First-principles data

| Compound | Space group | Functional | Result | experiment |
|---|---|---|---|---|
| Au1 Cs1 | Cmcm | r2SCAN shifted to the HSE06 gap + SOC | RI at 589 nm (along a) 2.51; nb(589 nm) 2.62; n (E ∥ c, λ = 589 nm) 3.62 | - |
| Cl6 La1 Na2 Rb1 | R3 | r2SCAN+rVV10 shifted to the HSE06 gap | ordinary index no at 589 nm (E ⊥ c) 1.63; n (E ∥ c, λ = 589 nm) 1.62 | - |
| C7H6N2O3 | P21/c | r2SCAN+rVV10 shifted to the HSE06 gap | 589 nm index of refraction with vibration direction approximately normal to (100) 1.60; nb(589 nm) 2.05; RI at 589 nm (8° from the c axis) 2.21 | - |
| SrInSnH | P3m1 | r2SCAN+rVV10 shifted to the HSE06 gap | ordinary index no at 589 nm (E ⊥ c) 5.12; n (E ∥ c, λ = 589 nm) 4.32 | - |
| Ac1 Mo2 Na1 O8 | I-4 | r2SCAN shifted to the HSE06 gap | ordinary index no at 589 nm (E ⊥ c) 2.07; n (E ∥ c, λ = 589 nm) 2.02 | - |
| Ag1 Cu1 F5 | P-1 | r2SCAN shifted to the HSE06 gap | 589 nm index of refraction with vibration direction approximately normal to (100) 2.14; RI at 589 nm (46° from the c axis) 2.73; refractive index at 589 nm in a direction 42° from the b axis 5.10 | - |
| KB3H8 | Cmcm | r2SCAN shifted to the HSE06 gap | RI at 589 nm (along a) 1.58; nb(589 nm) 1.64; n (E ∥ c, λ = 589 nm) 1.67 | - |
| C10H11NO3S | P-1 | r2SCAN+rVV10 shifted to the HSE06 gap | refractive index at 589 nm in a direction 38° from the b axis 1.58; RI at 589 nm (43° from the c axis) 1.87; 589 nm refractive index along an indicatrix axis inclined at 25° to a 1.91 | - |
| Pb1 Se1 | I4/mmm | r2SCAN+rVV10 shifted to the HSE06 gap | ordinary index no at 589 nm (E ⊥ c) 5.25; n (E ∥ c, λ = 589 nm) 3.66 | Pb1 Se1 (Fm-3m): refractive index 4.6 (at 3000 nm); Pb1 Se1 (NaCl-type, Fm-3m): refractive index 4.54 (at 6000 nm) |
| Cd1 K1 P1 | P4/nmm | r2SCAN+rVV10 shifted to the HSE06 gap | ordinary index no at 589 nm (E ⊥ c) 3.23; n (E ∥ c, λ = 589 nm) 3.14 | - |
| Cl6 K2 Sb1 Tl1 | R3 | r2SCAN shifted to the HSE06 gap + SOC | ordinary index no at 589 nm (E ⊥ c) 2.02; n (E ∥ c, λ = 589 nm) 1.99 | - |
| Tl3BS3 | P21/m | r2SCAN shifted to the HSE06 gap | RI at 589 nm (28° from the c axis) 2.77; 589 nm refractive index along an indicatrix axis inclined at 35° to a 3.17; nb(589 nm) 3.33 | - |